When the (010) face of SrAgBiSe<sub>3</sub> (No. 11) (t<sub>film</sub> = 8.4 Å) is calculated with HISS+SOC (remark: doubtful: it includes the strain energy of another functional's geometry), the surface energy is 0.39 J/m2.
We ran HSE06 hybrid DFT on the (11-20) face of LaYGeSe (No. 160) (t<sub>film</sub> = 8.4 Å) (remark: doubtful: it includes the strain energy of another functional's geometry) and found that its surface energy is 1.12 J/m2.